Simulation summary

When MgPt$_{3}$O$_{6}$ [Cmmm, #65] is calculated with r²SCAN+U, the D$_{calc}$ is 10.46 g/cm³ and the decomposition energy (negative if stable) is -42 meV per atom.
When fluorite-type PtSn2 [Fm-3m] is calculated with r2SCAN, the bulk elastic modulus is 106 GPa.